Computed values

Task: estimate the HSE06 result for BiSbSe2Te (R3m) (-0.75% biaxial strain in the (0001) plane).
Answer: computed energy band gap 0.7 eV
In experiments on unstrained BiSbSe2Te (phase not stated), the band gap is 0.3 eV (single crystal, approximate, bulk gap of topological insulator).

Task: estimate the GLLB-SC result for ScInYGaN4 (P2/m) (+0.8% uniaxial strain along [100]).
Answer: me* 0.12 m_0